Calculated properties

Calculations on gallium at the zinc position (Ga_Zn) (10-fold site) in LuZn12 in No. 12 (1 in 24) with N12 yield a density of states within about 0.4 eV of the Fermi level of 0.215 states/eV per atom. With optB88-vdW, we obtain for CuGePSe in R3m a density of states within about 0.4 eV of the Fermi level of 0.197 states/eV per atom. With WC, we obtain for bismuth at the niobium position (Bi_Nb) in Nb2AlC MAX phase (1 in 16) a density of states within about 0.4 eV of the Fermi level of 0.407 states/eV per atom. With GGA-PBEsol, we obtain for gold at the palladium position (Au_Pd) in VPdNi4 in No. 216 (1 in 4) a density of states within about 0.4 eV of the Fermi level of 1.012 states/eV per atom. Calculations on rhodium at the silicon position (Rh_Si) (6-fold site) in Pt2Si3 in No. 194 (1 in 18) with r²SCAN yield a density of states within about 0.4 eV of the Fermi level of 0.298 states/eV per atom. Calculations on Ca2IrSn8 in No. 123 with mBEEF yield a density of states within about 0.4 eV of the Fermi level of 0.380 states/eV per atom. Calculations on a neutral vacancy on the carbon sublattice (V_C) in Sc3C2Sb in No. 194 (36-atom cell) with MS-B86bl yield a density of states within about 0.4 eV of the Fermi level of 0.359 states/eV per atom. With GGA-PBEsol, we obtain for gold at the zinc position (Au_Zn) in Cu2ZnSnSe3Te in No. 8 (1 in 4) a density of states within about 0.4 eV of the Fermi level of 0.246 states/eV per atom. With r²SCAN, we obtain for titanium at the tungsten position (Ti_W) in Ta3W in No. 123 (1 in 8) a density of states within about 0.4 eV of the Fermi level of 1.081 states/eV per atom. With WC, we obtain for nickel at the cobalt position (Ni_Co) in delafossite PtCoO2 (25% Ni) (remark: doubtful) a density of states within about 0.4 eV of the Fermi level of 0.346 states/eV per atom. With AM05, we obtain for selenium at the phosphorus position (Se_P) (site 2 of 2) in NaLiFe2P2 in No. 99 (1 in 8) (remark: doubtful) a density of states within about 0.4 eV of the Fermi level of 0.494 states/eV per atom. Calculations on a neutral vacancy on the ruthenium sublattice (V_Ru) (next to 2 Co, 4 Mo, 4 Rh and 2 Ru) in MoRuRhCo in No. 6 (32-atom cell) with vdW-DF2 yield a density of states within about 0.4 eV of the Fermi level of 0.893 states/eV per atom. Calculations on MgZrRh in No. 129 with HSE yield a density of states within about 0.4 eV of the Fermi level of 0.435 states/eV per atom. With r²SCAN+SOC, we obtain for gold at the silver position (Au_Ag) in Hf2AgS4 in No. 227 (25% Au) a density of states within about 0.4 eV of the Fermi level of 0.366 states/eV per atom. With GGA-PBEsol, we obtain for Y2Rh3Sn5 in Cmc21 a density of states within about 0.4 eV of the Fermi level of 0.434 states/eV per atom. With DFT-LDA, we obtain for a neutral vacancy on the selenium sublattice (V_Se) in CuIn2S2Se2 in No. 5 (35-atom cell) a density of states within about 0.4 eV of the Fermi level of 0.536 states/eV per atom.